DFT results

akimotoite (MgO₃Si), substitutional Pt on the Mg site, 1 in 8
functional: DSH
theoretical maximum bandgap in the neighbourhood of the Fermi energy: 6.024 eV
theoretical energy of the lowest unoccupied state relative to the highest occupied state: 6.024 eV
net spin magnetic moment per cell: 2 μ_B
maximum local spin moment: 1.465 μ_B
experimental value: undoped MgO3Si (enstatite, Pbca): band gap = 8.8 eV (300 K, normal-incidence specular reflectance)

orthorhombic magnesium scandium indium sulfide MgScInS₄ (space group Imma)
functional: evGW0@PBEsol
theoretical maximum bandgap in the neighbourhood of the Fermi energy: 2.098 eV
theoretical energy of the lowest unoccupied state relative to the highest occupied state: 2.098 eV

monoclinic C₃Si₂Ti (space group Cm), neutral interstitial C, 48-atom cell
functional: BEEF-vdW
theoretical maximum bandgap in the neighbourhood of the Fermi energy: 0.958 eV
theoretical energy of the lowest unoccupied state relative to the highest occupied state: 0.958 eV

tetragonal ordered AgCl₀.₇₅Br₀.₂₅ (space group I4̄2m), substitutional S on the Cl site (site 2 of 2), 1 in 12
functional: r²SCANh
theoretical maximum bandgap in the neighbourhood of the Fermi energy: 1.602 eV
theoretical energy of the lowest unoccupied state relative to the highest occupied state: 0.000 eV